Calculated properties

We ran N12 on Cu$_7$Ir (space group P4/mmm) and found that its calculated electronic band gap is 0.00 eV.
We ran PBEsol+DMFT on FeNi$_3$ (space group I4/mmm) and found that its calculated electronic band gap is 0.00 eV.